formula & space group & system & theory & remark & result & observed \\
\hline
PtSeO$_4$ & Cmcm & P = 2.5 GPa & DD-RSH-CAM & - & calculated min. direct gap 2.253 eV & - \\
GeC & P6$_3$/mmc & -1.2% [0001] uniaxial strain & GFN1-xTB (tight binding) & doubtful: it relaxed to a cell whose proportions differ from the given one's by over 8% & calculated min. direct gap 1.819 eV & - \\
TeO3 & Ama2 & - & LMBJ & - & calculated min. direct gap 3.171 eV & - \\
TaVP$_2$O$_{10}$ & P4mm & P = 2 GPa & HSE06 hybrid DFT & - & calculated min. direct gap 3.200 eV; median energy of optical transitions 9.444 eV & - \\
H$_8$NC$_3$Cl & P2$_1$/c & +1.2% [010] uniaxial strain & DD-RSH-CAM & - & calculated min. direct gap 9.487 eV & - \\
C$_6$H$_7$FO$_3$ & P1 & P = 1 GPa & rVV10 & - & calculated min. direct gap 4.801 eV & - \\
NaBrF2 & R-3m & -2.4% biaxial strain in the (0001) plane & r2SCAN meta-GGA & - & calculated min. direct gap 1.696 eV & - \\
SnGe$_3$Se$_3$Te & Amm2 & (100) plane strained biaxially by +2%, remaining dimensions unchanged & r²SCAN0 & - & calculated min. direct gap 1.386 eV; median energy of optical transitions 2.692 eV & - \\
InGeP & P3m1 & +1.5% biaxial strain in the (0001) plane, other dimensions held & HSE06 hybrid DFT & - & calculated min. direct gap 0.544 eV; ΔE vs. the undeformed cell 5.732 meV/atom; mean in-plane stress (negative in compression) 2.324 GPa & - \\
KLiCrO$_4$ & I$\bar{4}$ & (001) plane strained biaxially by +1% & HSE06 hybrid DFT & - & calculated min. direct gap 4.686 eV; ΔE vs. the undeformed cell 0.258 meV/atom; mean in-plane stress (negative in compression) 0.318 GPa & - \\
ZrSeTe & I2$_1$2$_1$2$_1$ & ε = +1% along [010], all other strain components zero & DFT (PBEsol) & - & calculated min. direct gap 1.305 eV & - \\
10H-ZnS & - & - & GW (G₀W₀@r²SCAN) & doubtful: the k-mesh, or the interpolation on it, may be too coarse & calculated min. direct gap 3.543 eV & ZnS (β, F-43m): band gap 3.54 eV (300 K) \\